Simulation summary

Task: estimate the HSE06 result for a pair made of Ga at the Mg position and a missing Mg atom in magnesium monoxide (MgO) [Fm-3m] (charge +2, spin 3/2, about C2v symmetry, nucleus: Mg with 6 O at 2.00 to 2.23 Å, 2.23 Å from the atom with the most spin, mean of 2 alike) (remark: the isotropic part lacks core polarization).
Answer: isotropic hyperfine constant a(²⁵Mg) 1.86 MHz and axial component b of the ²⁵Mg hyperfine tensor (A_∥ = A_iso + 2b) -0.27 MHz